* InGa3As2SbP [Pm]: PET-MAD-S 1.6 (machine-learned potential) lowest optical-branch frequency at the BZ center (negative for an imaginary mode) 46.43 cm⁻¹
* Mo5 Ti1 [Cmmm, no. 65]: DFT-r2SCAN mean atomic volume 15.6 Å³ per atom
* A-type Y2O3 [P-3m1], +3.6% shear strain between [0001] and [11-20]: DFT-PBEsol strain energy E$_{s}$ 4.674 meV per atom, shear stress σ$_{s}$ 3.135 GPa
* Au4 Cu1 In1 [C2/m, no. 12]: DFT-PBEsol mean atomic volume 16.8 Å³ per atom
* C3 In2 N6 [C2/m, no. 12], +3% uniaxial strain along [100]: DFT-HSE06 mean atomic volume 11.8 Å³ per atom
* Hf1 Ni1 Pt1 Zn1 [F-43m, no. 216]: HSE12+SOC electronic DOS in a window of about ±0.2 eV centered on the Fermi energy 0.412 states/eV per atom, mean carrier speed at the Fermi energy 6.707 10⁵ m/s
* As2 Bi1 Ge2 Mg2 P1 [C2, no. 5]: MACE-MPA-0+D3(BJ) (machine-learned potential) G$_{VRH}$ 13.14 GPa, Hill Young's modulus E$_{H}$ 36.45 GPa, highest Γ-point phonon frequency of the simulation cell 357.0 cm⁻¹, Poisson's ratio (Voigt–Reuss–Hill average) 0.387, longitudinal wave velocity of the polycrystalline aggregate 3.874 km s⁻¹, transverse wave speed c$_{T}$ in a polycrystalline solid 1.664 km s⁻¹
* BaMgH2O2At2 [Cm]: r2SCAN+rVV10 calculated bandgap 2.78 eV
* L10 titanium aluminide: DFT-PBEsol electronic DOS in a window of about ±0.2 eV centered on the Fermi energy 1.280 states/eV per atom, mean carrier speed at the Fermi energy 2.790 10⁵ m/s
* S1 Se3 Zn4 [Cm, no. 8], -0.5% biaxial strain in the (001) plane: DFT-r2SCAN first-shell S bond distance (max.) 2.366 Å, ε$_{⊥}$ (normal to the (001) plane) 0.488 %
* Cs2TeSOF4 [Cm]: DFT-r2SCAN (remark: doubtful) direction-averaged hole mass m$_{h}$ (harmonic mean) 4.628 m0
* Br4 F4 Pb1 Sn3 [Cm, no. 8]: rVV10 (remark: doubtful) direction-averaged hole mass m$_{h}$ (harmonic mean) 0.475 m0